Relaxed structures from a DFT study of Sn on Ga's site at the As core of the Lomer edge dislocation in GaAs (F-43m)

They can include metastable forms and reference structures, such as a clean host or a free molecule. Learned potentials proposed many of the starting structures, and made any amorphous part.

The defect in the dipole's cell (As280Ga279Sn, charge -1), relaxed in r2SCAN:
560
Lattice="19.9079 -20.1493 -2.0116 19.9108 20.1493 1.9971 0 0 16.0337" pbc="T T T"
Ga 19.983 -17.945 0.042
As 18.1 -16.469 0
As 22.073 -16.538 -0.002
Ga 24.436 -12.281 -0.009
Ga 20.455 -12.228 -0.003
Ga 16.549 -12.135 -0.006
Ga 12.632 -11.979 -0.005
As 26.511 -10.893 -0.012
As 22.465 -10.798 -0.007
As 10.615 -10.674 -0.004
As 14.638 -10.675 -0.006
As 18.535 -10.747 -0.007
Ga 8.63 -6.675 -0.003
Ga 12.597 -6.673 -0.005
Ga 16.499 -6.561 -0.006
Ga 20.373 -6.47 -0.008
Ga 24.387 -6.465 -0.009
Ga 28.472 -6.402 -0.011
Ga 32.542 -6.408 -0.013
As 10.612 -5.362 -0.004
As 6.724 -5.224 -0.003
As 14.503 -5.223 -0.005
As 18.357 -5.035 -0.007
As 22.323 -5.025 -0.009
As 26.364 -4.979 -0.008
As 34.663 -5 -0.016
As 30.508 -4.883 -0.011
Ga 9.401 -1.24 -0.003
Ga 11.835 -1.241 -0.005
Ga 1.591 -0.755 0.001
Ga 5.566 -0.823 -0.002
Ga 15.68 -0.822 -0.006
Ga 19.694 -0.74 -0.007
Ga 23.734 -0.697 -0.007
Ga 33.21 -0.664 -0.01
Sn 37.359 -0.695 -0.019
Ga 27.801 -0.628 -0.011
As 19.563 -19.394 2.004
Ga 18.315 -15.064 2.009
Ga 22.272 -15.121 2.006
As 24.356 -13.73 1.997
As 20.347 -13.646 2.001
As 16.48 -13.51 1.999
Ga 18.534 -9.353 1.998
Ga 22.465 -9.355 1.998
Ga 26.501 -9.405 1.993
Ga 10.615 -9.332 2
Ga 14.627 -9.33 1.999
As 8.604 -8.017 2.001
As 12.623 -8.015 1.999
As 16.578 -7.929 1.999
As 20.474 -7.894 1.997
As 24.472 -7.925 1.996
As 28.502 -7.895 1.993
Ga 10.613 -4.03 2
Ga 6.842 -3.863 2.002
Ga 14.387 -3.862 1.999
Ga 18.163 -3.622 1.997
Ga 22.135 -3.593 1.996
Ga 34.744 -3.566 2.002
Ga 26.227 -3.521 1.997
Ga 30.5 -3.391 1.999
As 8.788 -2.512 2.001
As 12.438 -2.515 2
As 5.117 -2.213 2.002
As 16.111 -2.213 1.998
As 20.05 -2.145 1.997
As 24.062 -2.118 1.997
As 28.217 -2.019 1.995
As 32.793 -2.023 2.006
Ga 8.189 1.909 2.003
Ga 13.05 1.906 1.999
Ga 4.067 2.105 2.011
Ga 17.18 2.098 1.997
Ga 21.194 2.146 1.998
Ga 25.116 2.211 1.995
Ga 35.962 2.245 2.024
Ga 28.794 2.673 1.996
Ga 32.268 2.668 1.991
As 10.617 3.101 2.001
As 6.248 3.469 2.003
As 14.991 3.464 1.999
As 19.098 3.582 1.999
As 23.061 3.65 1.996
As 26.771 3.93 1.996
As 34.285 3.94 1.995
As 30.532 4.268 1.992
Ga 8.598 7.712 2
Ga 12.629 7.708 2
Ga 16.706 7.857 1.999
Ga 20.695 7.903 1.997
Ga 24.596 8.006 1.996
Ga 28.512 8.167 1.994
As 10.613 9.23 1.999
As 14.627 9.25 2.001
As 18.68 9.337 1.997
As 22.608 9.395 1.996
As 26.503 9.469 1.995
Ga 24.64 13.585 1.995
Ga 16.743 13.67 1.999
Ga 20.767 13.672 1.997
As 18.808 15.119 1.999
As 22.78 15.112 1.996
As 36.953 -2.198 2.103
Ga 19.955 -17.987 4.009
As 22.05 -16.557 4
As 18.091 -16.482 4.005
Ga 24.437 -12.28 4.001
Ga 20.454 -12.228 4.005
Ga 16.548 -12.134 4.003
Ga 12.631 -11.977 4.005
As 26.511 -10.892 3.998
As 22.465 -10.798 4.003
As 10.614 -10.673 4.005
As 14.637 -10.675 4.003
As 18.535 -10.746 4.002
Ga 8.631 -6.675 4.005
Ga 12.597 -6.673 4.003
Ga 16.499 -6.56 4.003
Ga 20.373 -6.47 4.001
Ga 24.388 -6.464 4
Ga 28.473 -6.403 4
Ga 32.545 -6.41 4.002
As 10.613 -5.362 4.004
As 6.724 -5.224 4.006
As 14.503 -5.223 4.003
As 18.357 -5.034 4.002
As 22.323 -5.024 4
As 26.365 -4.979 4.001
As 34.664 -5.003 4.01
As 30.509 -4.887 4.003
Ga 9.398 -1.239 4.005
Ga 11.833 -1.24 4.004
Ga 5.554 -0.822 4.007
Ga 15.68 -0.822 4.003
Ga 1.546 -0.736 4.016
Ga 19.695 -0.74 4.001
Ga 23.735 -0.698 4.002
Ga 37.32 -0.67 4.039
Ga 27.803 -0.627 3.999
Ga 33.245 -0.63 4.004
As 7.75 0.528 4.006
As 13.481 0.527 4.003
As 3.681 0.699 4.011
As 17.555 0.696 4.001
As 21.589 0.746 4.002
As 25.616 0.831 3.999
As 35.438 0.846 4.003
As 29.283 1.335 4
As 31.773 1.335 3.996
Ga 10.616 4.627 4.005
Ga 6.407 4.912 4.008
Ga 14.829 4.905 4.003
Ga 18.884 5.005 4.003
Ga 22.842 5.061 4
Ga 26.68 5.302 4
Ga 34.376 5.311 4.001
Ga 30.529 5.569 3.997
As 8.584 6.208 4.005
As 12.649 6.205 4.004
As 16.794 6.405 4.004
As 20.806 6.483 4.001
As 24.665 6.63 4
As 28.519 6.832 3.998
As 32.535 6.838 3.998
Ga 10.607 10.734 4.004
Ga 14.63 10.738 4.005
Ga 18.677 10.781 4.001
Ga 22.608 10.788 4
Ga 26.513 10.815 3.999
As 12.623 12.25 4.005
As 16.664 12.213 4.004
As 20.664 12.248 4.001
As 24.561 12.216 3.999
Ga 19.025 16.527 4.016
Ga 22.977 16.524 4.001
As 21.087 18.008 4.005
As 19.554 -19.398 6.002
Ga 18.311 -15.071 6.008
Ga 22.263 -15.132 6.003
As 20.343 -13.651 6.007
As 24.349 -13.736 6.002
As 16.479 -13.512 6.006
Ga 18.534 -9.352 6.005
Ga 22.465 -9.353 6.005
Ga 26.502 -9.404 6.002
Ga 10.614 -9.33 6.009
Ga 14.627 -9.329 6.007
As 8.604 -8.016 6.01
As 12.622 -8.014 6.008
As 16.578 -7.929 6.007
As 20.475 -7.893 6.005
As 24.473 -7.924 6.004
As 28.503 -7.895 6.003
Ga 10.614 -4.03 6.009
Ga 6.843 -3.863 6.01
Ga 14.387 -3.862 6.008
Ga 18.164 -3.622 6.006
Ga 22.136 -3.592 6.004
Ga 26.23 -3.52 6.005
Ga 34.802 -3.521 6.001
Ga 30.517 -3.379 6.002
As 8.789 -2.512 6.009
As 12.438 -2.514 6.008
As 5.118 -2.214 6.011
As 16.111 -2.213 6.007
As 20.051 -2.145 6.005
As 24.063 -2.118 6.006
As 36.98 -2.124 6.007
As 28.221 -2.018 6.003
As 32.818 -2.015 6.006
Ga 8.185 1.909 6.01
Ga 13.049 1.906 6.007
Ga 4.058 2.105 6.015
Ga 17.179 2.098 6.005
Ga 21.194 2.146 6.006
Ga 25.117 2.211 6.004
Ga 35.953 2.223 6.008
Ga 28.794 2.673 6.005
Ga 32.265 2.673 6.001
As 10.615 3.101 6.009
As 6.243 3.468 6.011
As 14.991 3.464 6.007
As 19.098 3.582 6.007
As 23.061 3.649 6.004
As 26.771 3.929 6.004
As 34.288 3.932 6
As 30.53 4.271 6.002
Ga 8.599 7.712 6.009
Ga 12.629 7.708 6.009
Ga 16.706 7.857 6.008
Ga 20.695 7.904 6.005
Ga 24.595 8.006 6.004
Ga 28.512 8.167 6.002
As 10.614 9.23 6.008
As 14.628 9.251 6.01
As 18.681 9.337 6.006
As 22.607 9.395 6.004
As 26.503 9.469 6.003
Ga 24.641 13.585 6.003
Ga 16.745 13.671 6.009
Ga 20.771 13.665 6.01
As 18.816 15.108 6.02
As 22.78 15.111 6.005
Ga 19.955 -17.987 7.997
As 22.05 -16.557 8.004
As 18.091 -16.482 8.011
Ga 24.436 -12.28 8.003
Ga 20.454 -12.228 8.008
Ga 16.548 -12.133 8.008
Ga 12.631 -11.977 8.011
As 26.511 -10.893 8.003
As 22.464 -10.798 8.008
As 10.614 -10.673 8.012
As 14.637 -10.674 8.011
As 18.535 -10.746 8.009
Ga 8.631 -6.675 8.014
Ga 12.597 -6.673 8.012
Ga 16.5 -6.56 8.011
Ga 20.374 -6.47 8.009
Ga 24.389 -6.464 8.008
Ga 28.477 -6.398 8.006
Ga 32.556 -6.396 8.004
As 10.613 -5.362 8.013
As 6.724 -5.224 8.014
As 14.503 -5.223 8.012
As 18.357 -5.034 8.01
As 22.324 -5.024 8.008
As 26.367 -4.978 8.009
As 34.676 -4.985 8
As 30.515 -4.88 8.006
Ga 9.398 -1.238 8.014
Ga 11.832 -1.239 8.012
Ga 5.552 -0.82 8.014
Ga 15.68 -0.822 8.011
Ga 1.54 -0.734 8.017
Ga 19.694 -0.74 8.01
Ga 23.734 -0.697 8.01
Ga 37.317 -0.69 7.999
Ga 27.803 -0.626 8.007
Ga 33.257 -0.627 8.007
As 7.749 0.528 8.014
As 13.481 0.527 8.011
As 3.678 0.699 8.017
As 17.554 0.696 8.009
As 21.589 0.746 8.01
As 25.616 0.831 8.008
As 35.442 0.843 8.006
As 29.284 1.335 8.009
As 31.774 1.333 8.003
Ga 10.615 4.626 8.013
Ga 6.404 4.911 8.014
Ga 14.829 4.905 8.011
Ga 18.884 5.005 8.011
Ga 22.842 5.06 8.009
Ga 26.68 5.301 8.008
Ga 34.376 5.306 8.003
Ga 30.528 5.571 8.006
As 8.582 6.206 8.013
As 12.649 6.204 8.012
As 16.795 6.405 8.012
As 20.806 6.483 8.009
As 24.665 6.63 8.008
As 28.518 6.834 8.006
As 32.536 6.836 8.005
Ga 10.608 10.734 8.013
Ga 14.632 10.739 8.014
Ga 18.677 10.781 8.011
Ga 22.61 10.786 8.01
Ga 26.514 10.814 8.007
As 12.625 12.249 8.017
As 16.666 12.214 8.014
As 20.667 12.244 8.013
As 24.561 12.216 8.008
Ga 22.977 16.526 8.009
Ga 19.006 16.556 8.015
As 21.09 18.005 8.012
As 19.564 -19.394 10.001
Ga 18.315 -15.064 10.006
Ga 22.272 -15.121 9.999
As 24.356 -13.73 10.007
As 20.347 -13.646 10.012
As 16.48 -13.51 10.012
Ga 18.534 -9.353 10.013
Ga 22.465 -9.355 10.012
Ga 26.501 -9.406 10.008
Ga 10.615 -9.332 10.017
Ga 14.627 -9.33 10.015
As 8.605 -8.017 10.018
As 12.623 -8.015 10.016
As 16.579 -7.93 10.015
As 20.474 -7.894 10.013
As 24.473 -7.925 10.012
As 28.501 -7.897 10.007
Ga 10.614 -4.03 10.017
Ga 6.843 -3.862 10.018
Ga 14.387 -3.862 10.016
Ga 18.164 -3.622 10.014
Ga 22.136 -3.592 10.012
Ga 26.23 -3.519 10.013
Ga 34.802 -3.522 10
Ga 30.517 -3.379 10.01
As 8.789 -2.512 10.017
As 12.438 -2.514 10.017
As 5.118 -2.214 10.018
As 16.111 -2.213 10.015
As 20.051 -2.145 10.014
As 24.063 -2.118 10.014
As 36.98 -2.124 9.989
As 28.22 -2.018 10.01
As 32.817 -2.016 10.008
Ga 8.185 1.909 10.018
Ga 13.05 1.907 10.016
Ga 4.058 2.105 10.018
Ga 17.18 2.098 10.014
Ga 21.194 2.146 10.015
Ga 25.117 2.212 10.012
Ga 35.952 2.224 10.005
Ga 28.794 2.673 10.012
Ga 32.265 2.673 10.004
As 10.616 3.1 10.017
As 6.243 3.468 10.018
As 14.992 3.464 10.015
As 19.098 3.582 10.016
As 23.061 3.65 10.013
As 26.771 3.93 10.012
As 34.287 3.933 10.006
As 30.529 4.271 10.01
Ga 8.598 7.711 10.016
Ga 12.629 7.707 10.017
Ga 16.707 7.856 10.016
Ga 20.695 7.903 10.013
Ga 24.597 8.004 10.013
Ga 28.512 8.167 10.011
As 10.613 9.228 10.015
As 14.628 9.249 10.018
As 18.681 9.336 10.014
As 22.609 9.392 10.013
As 26.503 9.469 10.012
Ga 24.641 13.585 10.012
Ga 16.748 13.679 10.016
Ga 20.767 13.673 10.014
As 18.815 15.12 10.016
As 22.782 15.111 10.012
Ga 19.982 -17.945 11.963
As 18.099 -16.468 12.015
As 22.073 -16.538 12.006
Ga 24.436 -12.281 12.013
Ga 20.455 -12.228 12.016
Ga 16.549 -12.135 12.017
Ga 12.632 -11.979 12.02
As 26.511 -10.893 12.013
As 22.465 -10.798 12.017
As 10.615 -10.674 12.022
As 14.638 -10.675 12.02
As 18.536 -10.747 12.018
Ga 8.631 -6.676 12.022
Ga 12.597 -6.673 12.02
Ga 16.5 -6.561 12.019
Ga 20.373 -6.47 12.017
Ga 24.388 -6.465 12.016
Ga 28.473 -6.404 12.012
Ga 32.545 -6.411 12.004
As 10.613 -5.362 12.021
As 6.724 -5.224 12.022
As 14.503 -5.223 12.02
As 18.357 -5.035 12.019
As 22.323 -5.025 12.016
As 26.365 -4.98 12.017
As 34.663 -5.003 11.99
As 30.509 -4.889 12.008
Ga 9.398 -1.239 12.022
Ga 11.833 -1.239 12.021
Ga 5.554 -0.822 12.022
Ga 15.68 -0.822 12.019
Ga 1.547 -0.736 12.019
Ga 19.694 -0.74 12.018
Ga 23.734 -0.697 12.018
Ga 37.32 -0.67 11.958
Ga 27.802 -0.627 12.014
Ga 33.245 -0.629 12.009
As 7.75 0.528 12.022
As 13.481 0.527 12.02
As 3.681 0.7 12.023
As 17.554 0.696 12.018
As 21.589 0.746 12.019
As 25.616 0.831 12.016
As 35.438 0.845 12.01
As 29.282 1.336 12.017
As 31.772 1.336 12.009
Ga 10.616 4.627 12.021
Ga 6.407 4.912 12.021
Ga 14.829 4.905 12.02
Ga 18.884 5.005 12.02
Ga 22.842 5.06 12.017
Ga 26.681 5.301 12.017
Ga 34.376 5.311 12.005
Ga 30.529 5.569 12.015
As 8.584 6.207 12.021
As 12.649 6.204 12.021
As 16.795 6.405 12.021
As 20.806 6.483 12.018
As 24.665 6.63 12.018
As 28.519 6.833 12.016
As 32.535 6.839 12.012
Ga 10.607 10.733 12.018
Ga 14.632 10.739 12.021
Ga 18.677 10.781 12.017
Ga 22.61 10.786 12.016
Ga 26.514 10.815 12.016
As 12.624 12.248 12.014
As 16.666 12.214 12.017
As 20.667 12.244 12.014
As 24.561 12.216 12.016
Ga 22.977 16.526 12.016
Ga 19.006 16.556 12.016
As 21.09 18.005 12.017
As 36.954 -2.201 13.892
As 19.694 -19.305 14.019
Ga 18.318 -15.064 14.024
Ga 22.268 -15.122 14.019
As 24.354 -13.732 14.019
As 20.347 -13.645 14.024
As 16.481 -13.511 14.022
Ga 18.534 -9.353 14.022
Ga 22.465 -9.354 14.022
Ga 26.501 -9.406 14.018
Ga 10.615 -9.331 14.026
Ga 14.627 -9.33 14.024
As 8.604 -8.017 14.026
As 12.623 -8.015 14.025
As 16.579 -7.93 14.024
As 20.474 -7.894 14.022
As 24.472 -7.925 14.021
As 28.501 -7.896 14.017
Ga 10.613 -4.03 14.025
Ga 6.842 -3.863 14.026
Ga 14.387 -3.862 14.024
Ga 18.163 -3.622 14.023
Ga 22.135 -3.593 14.021
Ga 34.746 -3.566 14
Ga 26.227 -3.521 14.021
Ga 30.501 -3.39 14.012
As 8.788 -2.512 14.026
As 12.438 -2.515 14.024
As 5.117 -2.213 14.027
As 16.111 -2.213 14.024
As 20.05 -2.145 14.022
As 24.062 -2.118 14.023
As 28.217 -2.019 14.018
As 32.796 -2.023 14.008
Ga 8.189 1.909 14.025
Ga 13.05 1.906 14.024
Ga 4.067 2.105 14.023
Ga 17.18 2.098 14.022
Ga 21.194 2.146 14.023
Ga 25.116 2.211 14.021
Ga 35.962 2.245 13.989
Ga 28.794 2.673 14.022
Ga 32.268 2.668 14.014
As 10.617 3.101 14.025
As 6.248 3.469 14.026
As 14.991 3.464 14.024
As 19.098 3.582 14.024
As 23.061 3.65 14.021
As 26.771 3.93 14.021
As 34.285 3.94 14.011
As 30.533 4.268 14.02
Ga 8.599 7.712 14.025
Ga 12.629 7.708 14.025
Ga 16.706 7.857 14.024
Ga 20.695 7.904 14.022
Ga 24.595 8.006 14.022
Ga 28.512 8.167 14.019
As 10.614 9.23 14.023
As 14.628 9.251 14.025
As 18.681 9.337 14.022
As 22.607 9.395 14.022
As 26.503 9.469 14.02
Ga 24.641 13.586 14.02
Ga 16.745 13.671 14.023
Ga 20.771 13.665 14.017
As 18.816 15.108 14.012
As 22.78 15.111 14.02
As 7.756 0.53 16.031
As 13.481 0.527 16.028
As 3.698 0.705 16.034
As 17.554 0.696 16.026
As 21.588 0.746 16.027
As 25.615 0.832 16.024
As 35.349 0.925 16.024
As 29.28 1.334 16.026
As 31.77 1.33 16.019
Ga 10.616 4.627 16.03
Ga 6.407 4.911 16.031
Ga 14.829 4.905 16.028
Ga 18.884 5.005 16.028
Ga 22.842 5.061 16.025
Ga 26.681 5.301 16.025
Ga 34.379 5.308 16.02
Ga 30.53 5.57 16.023
As 8.583 6.207 16.03
As 12.649 6.204 16.029
As 16.794 6.405 16.029
As 20.806 6.483 16.026
As 24.665 6.63 16.026
As 28.519 6.833 16.023
As 32.538 6.836 16.022
Ga 10.607 10.734 16.028
Ga 14.63 10.738 16.03
Ga 18.677 10.782 16.027
Ga 22.608 10.789 16.026
Ga 26.513 10.815 16.024
As 16.664 12.214 16.027
As 20.664 12.248 16.026
As 24.561 12.216 16.025
As 12.624 12.25 16.025
Ga 19.026 16.526 16.016
Ga 22.977 16.524 16.024
As 21.087 18.009 16.024
